{"compound": "tetragonal Ni3Ag3Sn2", "space_group": "P4mm", "system": "-3.6% biaxial strain in the (001) plane", "method": "DFT (PBEsol)", "remark": "doubtful", "ΔE vs. the undeformed cell [meV per atom]": 10.17}
{"compound": "chalcopyrite cadmium tin arsenide", "space_group": "I-42d", "system": "+3% biaxial strain in the (001) plane, other dimensions held", "method": "AM05", "ΔE vs. the undeformed cell [meV per atom]": 16.78, "mean in-plane stress σ_∥ (positive = tensile) [GPa]": 3.015}
{"compound": "tetragonal TiNi5Cu2", "space_group": "I4/mmm", "system": "-0.8% biaxial strain in the (001) plane", "method": "GAM", "ΔE vs. the undeformed cell [meV per atom]": 0.922, "mean in-plane stress σ_∥ (positive = tensile) [GPa]": -1.011}
{"compound": "La8As4Sb3P", "space_group": "I4/mmm", "system": "+3% uniaxial strain along [001]", "method": "PET-OMat-S+D3(BJ) (machine-learned potential)", "ΔE vs. the undeformed cell [meV per atom]": 11.35, "σ_uniaxial (tensile > 0) [GPa]": 3.812}
{"compound": "hexagonal K4Na2SbBi", "space_group": "P-6m2", "system": "-2.4% uniaxial strain along [1-100]", "method": "r2SCAN meta-GGA", "ΔE vs. the undeformed cell [meV per atom]": 2.198, "σ_uniaxial (tensile > 0) [GPa]": -0.755}
{"compound": "monoclinic Pt2Pd5", "space_group": "C2/m", "system": "+2% biaxial strain in the (001) plane, other dimensions held", "method": "EAM (force field)", "ΔE vs. the undeformed cell [meV per atom]": 17.08, "mean in-plane stress σ_∥ (positive = tensile) [GPa]": 8.462}
{"compound": "GeC", "space_group": "P63/mmc", "system": "-1.2% uniaxial strain along [0001]", "method": "rev-vdW-DF2", "ΔE vs. the undeformed cell [meV per atom]": 0.420, "σ_uniaxial (tensile > 0) [GPa]": -0.396}
{"compound": "rhombohedral Sb4Te3", "space_group": "R-3m", "system": "-4.5% uniaxial strain along [11-20]", "method": "r2SCAN meta-GGA", "ΔE vs. the undeformed cell [meV per atom]": 11.00, "σ_uniaxial (tensile > 0) [GPa]": -2.418}